DFT results

Formula  Symmetry  Theory  Result
Ge3 Li1 Sb1 Te5  R3m, #160  r2SCAN  formation energy per atom -0.21 eV per atom
Ni2SiO4  Fd-3m  r2SCAN+U  total magnetic moment per atom 0.00 μB per atom